Computed values

## tetragonal BaSrPdO2Se (space group I4/mmm, No. 139)
LAK results
DOS within ~0.4 eV of EF: 0.536 states/eV per atom

## monoclinic Fe2RuCo3Ga6 (space group C2/m, No. 12)
r2SCAN+rVV10 results
remark: doubtful
DOS within ~0.4 eV of EF: 0.446 states/eV per atom
spin polarization around the Fermi energy: -17.60 %
maximum site-projected spin moment: 2.273 μ_B

## Y3LuB4 (space group Cm)
SG4 results
DOS within ~0.4 eV of EF: 0.629 states/eV per atom

## tetragonal Hf3Rh2Cu (space group P4/mmm, No. 123)
r2SCAN+rVV10 results
DOS within ~0.4 eV of EF: 0.707 states/eV per atom